DFT results

According to harmonic transition-state theory on r2SCAN+rVV10//rev-vdW-DF2, the reaction CH3* → CH2* + H* on Si-terminated NiSi2(111) precovered with 3.5 CH3 per nm² (A = 1.15 nm²) (remark: the same calculation in rev-vdW-DF2 missed its lab check on clean surfaces' barriers) has a log₁₀ of the forward rate constant kf (s⁻¹) at 200 °C of -4.0, a log₁₀ of the forward rate constant kf (s⁻¹) at 300 °C of -1.2, a log₁₀ of the forward rate constant kf (s⁻¹) at 400 °C of 0.8 and a log10 of the reverse rate constant in s⁻¹ at 300 °C, per site at unit coverages of 6.2.
At the HSE06 ΔSCF on r2SCAN+rVV10 geometries level, a surface Si atom (bonded to 3 O, and to O of the adsorbate; 2.3 Å below the adsorbate-free surface's top heavy atom) beside reacted RuO4 (turned into CH3O4Ru (with CH3 from the slab, on Si)) on CH₃-terminated α-cristobalite SiO₂(101) (4.9 Si-CH₃/nm²) (areal coverage of 0.61 per square nanometer) (remark: its lab check passed, but had no case like this; other products may be lower) shows a BE(Si 2p3/2) relative to E_vac of the surface prior to adsorption (single-line experimental calibration) of 107.49 eV and a Si 2p3/2 CLS relative to the substrate component of 0.02 eV.
At the spin-polarized r2SCAN+rVV10 on geometries relaxed without spin level, an orthorhombic (Pca2_1) Hf₀.₅Zr₀.₅O₂(001) ferroelectric capacitor with Nb-terminated NbN(111) electrodes at zero bias (8 cation planes thick, ordered alloy, rock-salt NbN strained to fit the film, abrupt single-domain model, polarization counted from cubic fluorite, polarized from bottom to top, with one O moved from the film's outermost layer into the electrode at the top interface, one per 79 Å², neutral cell) (remark: the same calculation in r2SCAN+rVV10 missed its lab check; an electrode reconstructed; includes a change in the film far from the defect) shows a total-energy change for uptake of that oxygen atom by the electrode of 2.46 eV.
At the r2SCAN level, an In atom (with a share of the trapped electrons; neighbours O at 2.17, 2.21, 2.22, 2.23 and 2.30 Å; nearest metal Ga at 2.84 Å; 1.88 Å from the defect) at an O vacancy (charge 0; the missing O was bonded to 1 In and 2 Ga; nearest metals Ga at 1.5 Å, In at 1.9 Å, Ga at 2.4 Å, Ga at 3.3 Å and Ga at 3.7 Å) in amorphous In-Ga-Zn-O (In:Ga:Zn = 2:3:1) (remark: such values missed their lab check, which had only other elements; a learned potential made the glass; the sign means little, as η is near 1) shows a ¹¹⁵In C_Q of 92 MHz and a ηQ of 0.93.
According to RPBE//r2SCAN+rVV10, a neutral Sn atom on C's site in diamond(110) covered with H (surface supercell of 1.07 nm²) (remark: r2SCAN+rVV10 missed its lab check; includes a rearrangement of the surface) has a ΔE_seg, 5th atomic layer → surface layer (< 0 if favourable) of -7.62 eV, a segregation energy, atomic layer 5 → atomic layer 2 (negative values favor segregation) of -2.89 eV, a relative energy of the impurity in the third vs. the fifth atomic layer (negative if the third is more stable) of -0.67 eV and a segregation energy from layer 5 to layer 4, negative if favorable of -0.14 eV.
According to PBEsol, the band of the umbrella of CH3 bonded to C (one mode per cell) at the reacting site after the step O-H* + Si(nPr)Cl3 → O-Si(nPr)Cl2* + HCl on hydroxylated monoclinic HfO2(-111), with 2.3 terminal OH and 2.3 bridging OH per nm² (1.3 nm² cell) (remark: such values missed their lab check in r2SCAN+rVV10; the product may have lower forms) has a harmonic wavenumber of 1333 1/cm.
At the PBEsol level, a 6-atom Al cluster on monolayer MoTe2 (lowest form found, unreacted with the surface) (remark: the same calculation in r2SCAN+rVV10 missed its lab check) shows a cluster binding energy per atom vs. separated adatoms on the surface (positive = bound) of 0.99 eV, an energy per atom above the bulk-metal reference of 1.25 eV, a cohesive energy per atom of the adsorbed cluster, including its bonding to the surface, vs. free atoms (positive = bound) of 2.56 eV, a fragmentation energy into adsorbed clusters of 4 and 2 atoms of 2.56 eV and a fragmentation energy into adsorbed clusters of 3 and 3 atoms of 3.37 eV.
According to r2SCAN+rVV10, a niobium adatom on silver (100) (remark: this method missed its lab check on metal adatoms) has an adsorption energy relative to the free atom (negative = bound) of -2.851 eV.
According to optB88-vdW//rev-vdW-DF2, the O-transfer step from adsorbed CF₃CO to the Ir(100) surface, CF₃CO* → CCF₃* + O* (remark: not checked against measurements) has a ΔE_rxn (species adsorbed separately) of -0.22 eV.
At the PBEsol on rescaled r2SCAN geometries level, P trapped at a vacancy in Ta (space group Im-3m) (vacancies in equilibrium, under 1 bar of P2, if no compound forms) (remark: not checked against measurements; beyond the dilute limit, so only a formal value) shows a common logarithm of the equilibrium P-to-host atom ratio in solid solution at 100 °C of 18.2, a common logarithm of the equilibrium P-to-host atom ratio in solid solution at 400 °C of 8.5 and a common logarithm of the equilibrium P-to-host atom ratio in solid solution at 800 °C of 4.0.
According to r2SCAN, an O atom (bonded to 3 In and 1 Ga; 3.08 Å from the defect) at an O vacancy with one H 2.2 Å away (charge -1; as H on metal; the missing O was bonded to 1 In, 1 Ga and 2 Zn; the metals nearest to the vacant site are Ga at 1.7 Å, Zn at 1.8 Å, Zn at 2.3 Å, In at 2.4 Å and Zn at 2.9 Å) in amorphous InGaZnO₄ quenched at 3 K/ps (remark: not checked against measurements; a learned potential made the glass; metals trap two of the electrons, and in HSE06 such forms are almost never as stable as charge +1; without the cell's charged background, about 0.2 eV higher per unit of positive charge; with the core hole its sign may differ) has an initial-state O 1s core-level shift (CLS) from the mean O binding energy in the defect-free film of 0.07 eV and an initial-state O 1s core-level binding energy shift relative to the same atom in the defect-free structure of -0.14 eV.
At the ωB97M-V//ωB97X-D3(BJ) level, the gas-phase dissociation Y(NH2)(NEtMe)2⁺ (rearranged) → Y(NH2)(NEtMe)⁺ (rearranged) + NEtMe (remark: not checked against measurements) shows an energy of dissociation at 0 K of 1.94 eV.
According to HISS, Ru replacing Zn (RuZn) in zinc monoxide (spin-polarized, total moment 0 μB at charge state +2 and 1 μB at charge state +1, not the lowest-energy structure but a metastable one at charge state +1) (remark: a lower electronic state was found; such values missed their lab check) has a luminescence band width at 0 K for capture of a hole by the defect with charge +1 of 0.53 eV.
At the r2SCAN+rVV10 level, an unsupported 6-cation-layer (100) slab cleaved from ferroelectric o-HfO₂ (Pca21) (c-polar, 1×2 surface cell (51 Å²), clean faces, 1 Nb_Hf + 1 N_O, both at the second cation layer) (remark: not checked against measurements; the doped film is only metastable) shows a site-averaged niobium effective coordination number of 5.2, a ⟨d_bond⟩ of Nb of 1.993 Å, an average net Bader charge per Nb atom of 2.73 e, a mean cation CN of N of 4, a ⟨d_bond⟩ of N of 2.170 Å and an average net Bader charge per N atom of -1.57 e.
At the ωB97M-V//ωB97X-D3(BJ) level, the gas-phase dissociation GaCl2(iPr-amd)⁻ → GaCl(iPr-amd)⁻ + Cl (iPr-amd: N,N'-diisopropylacetamidinato) (remark: not checked against measurements) shows an energy of dissociation at 0 K of 2.97 eV.
According to r2SCAN+rVV10 + harmonic transition-state theory on rescaled rev-vdW-DF2 geometries and vibrations, inward transport of atomic sulfur at the Mo₃Si (110) facet terminated by silicon (1.5 S atoms/nm², from the lowest-energy site within 2.15 Å below the surface to the lowest-energy site at a depth of 2.15–4.3 Å) (remark: not checked against measurements; a host atom moved far off its site; metastable, as a structure with a displaced host atom lies lower) has a log₁₀ rate constant (s⁻¹) at 200 °C of -15.9, a log₁₀ rate constant (s⁻¹) at 300 °C of -11.0 and a log₁₀ rate constant (s⁻¹) at 400 °C of -7.5.